Computed values

- Cu in Fm-3m, ordered alloy with Ru on 1 of 16 Cu sites, neutral Cu15Ru cell of symmetry Im-3m, in tension along [110], other stresses relaxed: DFT-r2SCAN (remark: run without spin, though a magnetic state lies lower at the highest stress) d(Cu–Cu) (most elongated Cu–Cu bond, tensile strain ε = 0%) 2.521 angstrom, d(Cu–Cu) (most elongated Cu–Cu bond, tensile strain ε = 1%) 2.551 angstrom, d(Cu–Cu) (most elongated Cu–Cu bond, tensile strain ε = 2.5%) 2.598 angstrom, d(Cu–Cu) (most elongated Cu–Cu bond, tensile strain ε = 5%) 2.677 angstrom, d(Cu–Cu) (most elongated Cu–Cu bond, tensile strain ε = 6.2%) 2.716 angstrom, d(Cu–Cu) (most elongated Cu–Cu bond, tensile strain ε = 6.8%) 2.735 angstrom